First-principles data

r²SCAN+rVV10 run on (Mg, W) co-doped monoclinic Hf0.5Zr0.5O2 (P21/c) with 3.12% Mg and 3.12% W on the cation sites, fully relaxed, single Hf15Zr15MgWO64 SQS (remark: not checked against measurements) finished: arithmetic mean of the Voigt and Reuss bulk moduli = 174 GPa, Hill-averaged shear modulus = 95 GPa
PBEsol on r²SCAN+rVV10 geometries run on Mg in place of Ga at the 180° domain wall on (10-10) in wurtzite GaN, the zigzag inversion boundary IDB*, charge -1, one defect per 99 Å² of wall (remark: not checked against measurements; uncorrected for its images' field, which can attract the wall) finished: binding energy between defect and domain wall, Eb > 0 for attraction = 0.091 eV, absolute energy difference between the two domains = 0.000 eV
HSE06-D3(BJ)//r²SCAN+rVV10 run on clean InP(110), reaction SiH4(g) → SiH3* + H* (dissociative adsorption; SiH3 goes to the P atom and H to the In atom) at two bonded surface atoms (bare In and bare P), 1.47 nm² cell (remark: not checked against measurements) finished: pre-reaction adsorption energy (negative = energetically favorable) = -0.45 eV, final-state energy referenced to the separated reactants = -0.89 eV
r2SCAN run on non-crystalline In–Ga–Zn oxide with [In]:[Ga]:[Zn] = 4:2:3, In atom (bonded to 5 O at 2.08 to 2.19 Å), quenched structure 1, no defects (remark: such values missed their lab check, which had only other elements; a learned potential made the glass) finished: ¹¹⁵In nuclear quadrupole coupling constant (C_Q) = 270 MHz, EFG asymmetry parameter η = 0.56
optB88-vdW on rev-vdW-DF2 geometries run on clean W(110) single-crystal surface, ordered monolayer of the alkyne C6H10 (R-C≡CH → RCC* + ½ H2, R = butyl), 1-molecule cell, 4.72 molecules/nm² (remark: this kind of calculation missed its lab check; such changes were mostly too negative; noisy by about 0.05 eV) finished: ΔΦ = -1.09 eV
r²SCAN on r²SCAN+rVV10 geometries run on amorphous SiO2 with 4.1 OH per nm², C atom (in a molecule with no bond to the surface; bonded to 3 H and S) of intact adsorbed MeSO3H, coverage 0.69 per nm² (remark: one small patch, and a learned potential made the glass; the surface is metastable, as it has a lower form) finished: Q_Bader of C (ground state) = -0.17 e, final-state partial charge on C from Bader analysis, including the charge of the core hole = -1.21 e, adsorbate Bader electron gain in the core-hole state (overstates charge transfer) = 0.09
r2SCAN run on Si₂Ge≡Si• centre near the HfO2/SiO2/Si0.75Ge0.25(001) interface, Si0.75Ge0.25 pseudomorphically strained to Si, 0.4 Å into the Si0.75Ge0.25 from interface 1, the upper (001) face of Si0.75Ge0.25 against SiO2, total charge 0, reaction: among the atoms of Si• + HF, a step that breaks Ge-Si, Hf-F and O-H and forms Si-F and Si-H (remark: one path at one site in one model; a more direct path may be much lower; not checked against measurements) finished: activation energy of the forward reaction = 2.87 eV, reverse activation energy = 2.07 eV
RPBE ΔSCF on r²SCAN+rVV10 geometries run on bare Rh(111), surface Rh atom (bonded to 9 Rh, and to N and Zr of the adsorbate; 0.2 Å above the adsorbate-free surface's top heavy atom; one of 3 alike) beside intact adsorbed Zr(NMe2)4, coverage 1.01 per nm² (remark: its lab check passed, but had no case like this) finished: binding energy Eb of the rhodium 3d5/2 level with respect to the Fermi energy after calibration to one experimental line = 307.15 eV, Rh 3d5/2 CLS relative to the substrate component = -0.07 eV
rev-vdW-DF2//r²SCAN+rVV10 run on a-HfO2 slab with 6.7 surface OH per nm², reaction O-H* + HfCl4 → O-HfCl3* + HCl at a full inhibitor layer of butylphosphonic acid (bound by BuPO3H2 + OH* → PC4H10O3* + H2O; 3.3 per nm²), less one molecule per cell,, 1.19 nm² periodic slab model (remark: not checked against measurements; one patch of a glass that a learned potential made) finished: E(separated products) − E(separated reactants) = -0.98 eV
detailed balance with unit sticking on optB88-vdW//rev-vdW-DF2 run on HI adsorbed on the (110) facet of Al3Ta with Al as the terminating layer (remark: the same calculation in rev-vdW-DF2 missed its lab check on binding energies; some starts fell apart, so it may be short-lived) finished: log10 of the thermal desorption rate constant k_des in s⁻¹ at 200 °C = 11.1, log10 of the thermal desorption rate constant k_des in s⁻¹ at 300 °C = 11.6, log10 of the thermal desorption rate constant k_des in s⁻¹ at 400 °C = 12.0
r²SCAN ΔSCF on r²SCAN+rVV10 geometries run on hydroxyl-covered monoclinic ZrO2(-111) with a bridging OH density of 4.5 × 10¹⁴ cm⁻², surface Zr atom (bonded to 6 O, and to Br of the adsorbate; 1.7 Å below the adsorbate-free surface's top heavy atom) beside reacted HBr (split into Br (on Zr) and H (on O)), surface coverage 0.75 nm⁻² (remark: its lab check passed, but had no case like this; other products may be lower; less sure for a transition metal in a compound) finished: Zr 3d5/2 CLS relative to the substrate component = 0.09 eV, Zr 3d5/2 CLS in the initial-state approximation, relative to the substrate peak = 0.10 eV, Zr 3d5/2 final-state shift vs. the substrate line = -0.01 eV
r2SCAN run on amorphous In-Ga-Zn oxide (In:Ga:Zn = 3:1:1), O atom (of a hydroxyl; neighbours Ga at 2.04 Å (which has 5 O), In at 2.28 Å (5 O), In at 2.34 Å (6 O); H at 0.979 Å; 0.98 Å from the defect) at interstitial H (charge +1; as a hydroxyl; nearest metals Ga at 2.5 Å, Zn at 2.6 Å, In at 2.7 Å, In at 2.9 Å and In at 3.1 Å) (remark: such values missed their lab check; a learned potential made the glass) finished: ¹⁷O C_Q = -5.66 MHz, EFG asymmetry parameter η = 0.63
r²SCAN+rVV10 run on nonpolar orthorhombic Pbcn HfO2 co-doped with 6.25% Nb on the cation sublattice and 3.12% N on the anion sublattice, fully relaxed, single Hf30Nb2O62N2 SQS (remark: not checked against measurements) finished: energy relative to the polar o-phase (Pca2_1) = 53.4 meV per formula unit
RPBE//rev-vdW-DF2 run on COOH adsorbed on Pt(111) (remark: the same calculation in rev-vdW-DF2 missed its lab check) finished: ΔEf (vs. H2O(g), CH4(g), H2(g)) = 2.22 eV
r2SCAN run on CsCl-type RuAl(110)–O–CsCl-type RuAl(110) junction with 28.6 O atoms per nm², from bottom to top, no twist between close-packed directions (remark: an idealized interface; a lower structure may exist) finished: average Bader charge of O atoms in the interlayer = -1.76 e, minimum O-Al distance = 1.77 Å, minimum O-Ru distance = 3.04 Å
ωB97M-V/SMD//B3LYP-D4 run on aqueous-phase scission of the silicon–oxygen bond in SiF3-OSi(OH)3 (a molecular model for SiO2) by H2SO4, with 3 extra water molecules treated explicitly, 1 mol L⁻¹ preassembled etchant, via an associative pathway (remark: this method missed its lab check; no saddle was found, so a constrained structure stands in for it) finished: G(TS1) − G(separated reactants) for Si–O formation at 25 °C = 36.6 kJ/mol
r²SCAN+rVV10 run on OH-functionalized amorphous InGaZnO4 (6.9 groups/nm²), reaction O-H* + BCl3 → O-BCl2* + HCl (first ligand exchange), computational cell spanning 1.16 nm^2 (remark: not checked against measurements; one patch of a glass that a learned potential made) finished: reaction energy from separated reactants to separated products at the most favorable site found = -1.28 eV
RPBE//rev-vdW-DF2 run on Mo((CH3)3CN)2(N(CH3)2)2 adsorbed on Mo(321) precovered with 5.4 Al per nm², periodic surface cell of 1.67 square nanometres (remark: the same calculation in rev-vdW-DF2 missed its lab check on clean surfaces) finished: adsorption energy E_ads (negative = bound) = 0.96 eV
ωB97M-V//ωB97X-D3(BJ) run on NH⁻ + Br dissociation channel of electron attachment to an isolated NHBr molecule (remark: not checked against measurements) finished: thermochemical onset at 0 K = 1.78 eV
rev-vdW-DF2 on r²SCAN+rVV10 geometries run on single In atom on suspended single-layer 1T-SnS2 with one V_S in the top face (remark: not checked against measurements) finished: out-of-plane diffusion barrier across the sheet from the top side, from the landing site = 2.03 eV, permeation barrier through the sheet from the lower side, relative to the adsorption site where the atom lands = 2.29 eV, through-sheet diffusion barrier from the deepest site = 2.21 eV
ωB97M-V//PBE0-D3(BJ) run on gas-phase reaction AlMe2(NMe2) → AlHMe2 + MeN=CH2 (remark: not checked against measurements; the saddle lies below the separated products) finished: one-step activation enthalpy at 298 K = 163.6 kJ/mol, single-step barrier height in Gibbs free energy at 298 K and 1 bar = 165 kJ/mol, single-step barrier height in Gibbs free energy at 500 K and 1 bar = 164 kJ/mol, single-step barrier height in Gibbs free energy at 700 K and 1 bar = 164 kJ/mol
HSE06 run on hexagonal La2O3, F_O defect, charge 0, spin 1/2, on the O site with 6 La at a mean 2.73 Å, about C3v symmetry, nucleus: La with 7 O at 2.37 to 2.86 Å, with the most spin, mean of 3 alike (remark: this charge is never the stable one; the defect's images may have set the spin's place) finished: site spin magnetisation (Voronoi-cell integration) = 0.092 electrons, s-orbital spin population in the atom's PAW sphere = 0.001 electrons, Np↑ − Np↓ in the atom's PAW sphere = 0.003 electrons, d-projected spin magnetization within the atom's PAW sphere = 0.040 electrons, f-orbital spin population in the atom's PAW sphere = 0.010 electrons
rev-vdW-DF2 on r²SCAN+rVV10 geometries run on 1H-MoS2 monolayer, free-standing, with two side-by-side S vacancies in the upper S plane and one Li atom (remark: the same calculation in r2SCAN+rVV10 missed its lab check) finished: depth of the deepest binding site below the free-atom energy (positive if bound) = 2.62 eV, energy at the penetration transition state, referenced to the free atom = 1.95 eV, most favourable site energy, adatom on the perfect sheet taken as zero = -0.89 eV, energy relative to an adatom on the pristine sheet at the transition state for passing through = 3.67 eV
PW6B95-D3(BJ)//ωB97X-D3(BJ) run on Al(CH3)3 + HCOOH → Al(HCOO)(CH3)2 + CH4 (gas-phase protonolysis) (remark: the same calculation in ωB97M-V missed its lab check on activation energies) finished: activation enthalpy at 298 K relative to the separated reactants on the singlet surface = -74.8 kJ/mol
LAK on r²SCAN geometries run on ZnO (P63mc) with Sn on 2.78% of the Zn sites (1.2×10²¹ cm⁻³), periodic array of neutral dopants, at the undoped r2SCAN lattice, no spin-orbit coupling (remark: not checked against measurements) finished: dopant-induced VB edge shift (host-core reference) = -0.011 eV, retained spectral weight at the valence band maximum (VBM) = 93 %, Sn-projected weight of the valence-band edge = 0.1 %
RPBE//rev-vdW-DF2 run on CF2CO adsorbed on the Ru (0001) facet (remark: the same calculation in rev-vdW-DF2 missed its lab check) finished: adsorption energy E_ads (negative = bound) = -2.18 eV, ΔEf [H2O(g)/CH4(g)/HF(g)/H2(g) reference] = 4.81 eV
transition-state theory on RPBE//r²SCAN+rVV10 run on H/Si(100)-(2×1) with H-Si-Si-H dimers, etch step (*O)(*Si)(*SiH)SiH + HCl(g) → (*Si)(*SiH)SiHCl + *OH (HCl breaking the Si-O back bond; O inserted in one of its back bonds), lateral cell size: 1.18 nm² (remark: r2SCAN+rVV10 missed its lab check on barriers) finished: log10 of the reaction rate per free site in s⁻¹ from the gas phase at 1 Torr and 25 °C = -16.8, log10 of the reaction rate per free site in s⁻¹ from the gas phase at 1 Torr and 250 °C = -8.5, log10 of the reaction rate per free site in s⁻¹ from the gas phase at 1 Torr and 600 °C = -4.0
ωB97M-V//ωB97X-D3(BJ) run on gaseous Ti(OMe)3⁺, cation of: trimethoxotitanium finished: 2S+1 (ground state) = 1
ωB97M-V//r²SCAN+rVV10 run on Si(OH)(OtBu)3 adsorbed on hydroxylated α-Al2O3(0001), with 15.3 bridging OH per nm², coverage 0.73 per nm², intact (remark: not checked against measurements) finished: adsorption energy (negative if bound) = -1.57 eV
r2SCAN run on 4H-SiC in P63mc, B on C's site next to interstitial C, 4H polytype, charge -1, on the C site with 4 Si at 1.89 Å, atom: B with 1 C at 1.45 Å and 2 Si at 1.88 to 1.89 Å, part of the defect finished: QTAIM atomic charge of B in the ground state = -0.53 e
rev-vdW-DF2 run on H loss from SiHCl3* to give SiCl3* and H* on the Si-terminated (210) facet of TiSi (axis convention b < c < a) (remark: not checked against measurements) finished: ΔEr (each adsorbed species calculated separately) = -0.38 eV
RPBE ΔSCF on r²SCAN+rVV10 geometries run on uncovered (111) face of iridium, O atom (in H2O; bonded to 2 H, and to Ir of the surface; donating an H bond to O) of reacted H2O2 (split into H2O (on Ir) and O (on Ir)), surface coverage 0.98 nm⁻² (remark: other products may be lower) finished: binding energy Eb of the oxygen 1s level with respect to the Fermi energy after calibration to one experimental line = 533.19 eV